Calculated properties

hybrid DFT (HSE06) predicts that an O vacancy next to 2 substitutional N on 2 neighboring O sites, near the interface of amorphous HfO2 on amorphous In2O3 (5.4 Å from interface 1 on the amorphous HfO2 side) (remark: one site in one model; a metastable level; involves a charge at which two N have bonded as N2 or its anion; the defect moves or rebonds away from this site; includes a wider rearrangement of the stack; an unsure charge correction; this method missed its lab check) has a trap energy ET − EV for the +5/+4 transition, with respect to the a-In2O3 valence band of 1.98 eV.